Simulation summary

* ordered Hf0.5Zr0.5O2 in Pc, no. 7, tantalum–hydrogen defect pair (Ta_Hf–H_i), polar orthorhombic phase, Hf and Zr in alternate (001) planes, charge -1, spin 1/2, about C1 symmetry, nucleus: Ta with 1 H at 1.82 Å and 7 O at 2.01 to 2.75 Å, part of the defect and with the most spin: r²SCAN on HSE06 geometries (remark: transition-metal guests' couplings missed their lab check; the orbital term is left out, and may be large; the isotropic part lacks core polarization; in a test radical the isotropic part was over 25% off the all-electron value) axial ¹⁸¹Ta hyperfine coupling b (A∥ = a + 2b) 40.9 MHz